DFT results

Q: What does ωB97X-D3(BJ) give for gaseous Co(acac)3⁺ (doublet, cation of: tris(acetylacetonato)cobalt)?
A: The shortest center-to-ligand Co-O distance is 1.835 Å, the max. central atom-ligand distance d(Co-O) is 1.955 Å, the smallest ∠(O–Co–O) is 86 deg and the ∠(O–Co–O)_max is 177 deg.